Calculations on Ba2Cu4BiSb3 (P-4m2) with r²SCAN yield an intraband plasma frequency of 4.46 eV, an rms electron group velocity at E_F of 7.74 ×10⁵ m/s, a ρ_0λ product of 20.6 ×10⁻¹⁶ Ω m², a minimum plasma frequency of 2.22 eV, a maximum Drude plasma frequency of 5.23 eV and a product of bulk resistivity and mean free path (ρ_0λ) along the optimal axis of 15.4 ×10⁻¹⁶ Ω m².
With r²SCAN, we obtain for monoclinic Cu1 La4 Rh1 (P2₁/m) an intraband plasma frequency of 2.05 eV, an rms electron group velocity at E_F of 2.29 ×10⁵ m/s, a ρ_0λ product of 29.4 ×10⁻¹⁶ Ω m², a minimum plasma frequency of 1.77 eV, a maximum Drude plasma frequency of 2.51 eV and a product of bulk resistivity and mean free path (ρ_0λ) along the optimal axis of 20.1 ×10⁻¹⁶ Ω m².
Calculations on hexagonal Bi2 La6 Pt1 (P6̄2m) with r²SCAN+rVV10 yield an intraband plasma frequency of 1.53 eV, an rms electron group velocity at E_F of 2.16 ×10⁵ m/s, a ρ_0λ product of 49.3 ×10⁻¹⁶ Ω m², a minimum plasma frequency of 1.32 eV, a maximum Drude plasma frequency of 1.88 eV and a product of bulk resistivity and mean free path (ρ_0λ) along the optimal axis of 34.7 ×10⁻¹⁶ Ω m².
Calculations on trigonal C2 Mn2 Zr1 (P3̄m1) with r²SCAN yield an intraband plasma frequency of 4.02 eV, an rms electron group velocity at E_F of 4.25 ×10⁵ m/s, a ρ_0λ product of 13.3 ×10⁻¹⁶ Ω m², a minimum plasma frequency of 2.43 eV, a maximum Drude plasma frequency of 4.61 eV and a product of bulk resistivity and mean free path (ρ_0λ) along the optimal axis of 10.2 ×10⁻¹⁶ Ω m².
With r²SCAN, we obtain for trigonal Ga2 Ru3 Sc1 (P3̄m1) an intraband plasma frequency of 4.20 eV, an rms electron group velocity at E_F of 3.76 ×10⁵ m/s, a ρ_0λ product of 11.4 ×10⁻¹⁶ Ω m², a minimum plasma frequency of 3.22 eV, a maximum Drude plasma frequency of 4.61 eV and a product of bulk resistivity and mean free path (ρ_0λ) along the optimal axis of 9.55 ×10⁻¹⁶ Ω m².
Calculations on Hf6ZnAs2 (P-62m) with r²SCAN yield an intraband plasma frequency of 2.94 eV, an rms electron group velocity at E_F of 4.22 ×10⁵ m/s, a ρ_0λ product of 24.2 ×10⁻¹⁶ Ω m², a minimum plasma frequency of 1.91 eV, a maximum Drude plasma frequency of 4.31 eV and a product of bulk resistivity and mean free path (ρ_0λ) along the optimal axis of 11.2 ×10⁻¹⁶ Ω m².
Calculations on Li5MnI8 (Cmmm) with r²SCAN+U+rVV10 yield an intraband plasma frequency of 0.40 eV, an rms electron group velocity at E_F of 0.88 ×10⁵ m/s, a ρ_0λ product of 303 ×10⁻¹⁶ Ω m², a minimum plasma frequency of 0.37 eV, a maximum Drude plasma frequency of 0.43 eV and a product of bulk resistivity and mean free path (ρ_0λ) along the optimal axis of 283 ×10⁻¹⁶ Ω m².
Calculations on trigonal Pa1 Pd1 Si1 (P3m1) with r²SCAN yield an intraband plasma frequency of 2.70 eV, an rms electron group velocity at E_F of 2.36 ×10⁵ m/s, a ρ_0λ product of 17.8 ×10⁻¹⁶ Ω m², a minimum plasma frequency of 2.00 eV, a maximum Drude plasma frequency of 3.71 eV and a product of bulk resistivity and mean free path (ρ_0λ) along the optimal axis of 9.93 ×10⁻¹⁶ Ω m².